{"formula": "tetragonal Ga2AgAsSe2", "sg": "I-4m2", "case": "substitutional Ge on the Ga site (Ge_{Ga}), 1/10 substitution", "xc": "PBEsol", "energy of substitution [eV]": 1.3}
{"formula": "KLi6IrO6", "sg": "R-3m", "case": "neutral O vacancy, 28-atom cell", "xc": "TPSS", "DOS near EF (about ±0.4 eV) [states/eV per atom]": 0.293, "DOS spin polarization near EF [%]": -84.50, "total spin moment per cell [Bohr magnetons]": 3.994, "maximum local spin moment [Bohr magnetons]": 1.376}
{"formula": "triclinic TiZnO3", "sg": "P-1", "case": "(1 1 0)-oriented surface, t_film = 11.7 Å", "xc": "HSE06", "ionization potential (IP) [eV]": 7.1}
{"formula": "orthorhombic Ga2CuAu3", "sg": "Pmmn", "xc": "r²SCAN", "ΔEf [eV per atom]": -0.1}